Simulation summary

HSE06 ΔSCF on r²SCAN+rVV10 geometries run on a-HfO2 (6.7 F/nm²), surface Hf atom (bonded to 3 O and 4 F; 2.7 Å below the surface's top heavy atom) (remark: its lab check passed, but had no case like this; one small patch, and a learned potential made the glass; the surface is metastable, as it has a lower form; less sure for a transition metal in a compound) finished: hafnium 4f7/2 core-electron binding energy shift (ΔCEBE) from the same level in the substrate = 1.03 eV